First-principles data

Crystal	Method	V$_{doped}$ − V$_{undoped}$ [Å^3]	E$_{res}$ after dopant removal [eV]	Residual volume change after dopant removal (absolute value) [Å^3]
B for Si in plane 1 (site 1, with 1 Ti and 4 Si as neighbours) at a contact of amorphous Ti0.50Si0.50 on Si, sample 10	r2SCAN	-9.45	0.00061	0.15